Computed values

crystal & symmetry & system & functional & N(E) within ~0.4 eV of E$_{F}$ [states/eV per atom] \\
\hline
SnPtS2Te2 & P2/m & Br substituting for Te, 12.5% Br & DFT (LDA) & 0.318 \\
Ga$_{2}$InPSb$_{2}$ & P3m1 & - & DFT (LDA) & 0.110 \\
zinc-blende GaBi & F-43m & neutral Bi interstitial, 32-atom cell & DFT-PBEsol & 0.168 \\
Nb3W2C2N3 & P3m1 & neutral O interstitial, 40-atom cell & r2SCAN+rVV10 & 0.149 \\